DFT results

Formula  Space group  Functional  Stiffness matrix element C44 [GPa]  Stiffness matrix element C55 [GPa]  Stiffness matrix element C66 [GPa]  Stiffness matrix element C15 [GPa]  Stiffness matrix element C25 [GPa]  Stiffness matrix element C35 [GPa]
Ag3TeSe2  P21/m  r²SCAN+rVV10  6.0  7.8  11.6  2.8  5.0  -3.8